- polar orthorhombic (Pca21) ZrO2 with Mg on 6.25% of the cation sites and compensating vacancies on 3.12% of the O sites, ε_biax = +2%, (001) film, one Zr30Mg2O62 SQS, monodomain, axes: 1 long, 3 along P (P = 0 in fluorite): r2SCAN+rVV10 (remark: not checked against measurements) piezoelectric coefficient e33 -1.61 C/m², piezoelectric coefficient e31 -2.11 C/m², piezoelectric coefficient e32 -2.02 C/m², piezoelectric coefficient e15 -0.24 C/m², piezoelectric coefficient e24 0.71 C/m²
- clean Mo(110) surface, surface Mo atom (bonded to H and 10 Mo; level with the adsorbate-free surface's top heavy atom; one of 3 alike) beside adsorbed atomic H, coverage = 0.89/nm2: PBEsol ΔSCF on r2SCAN+rVV10 geometries Mo 3d5/2 binding energy (referenced to the Fermi level, calibrated to one measured line) 227.72 eV, Mo 3d5/2 binding energy shift relative to the substrate peak -0.17 eV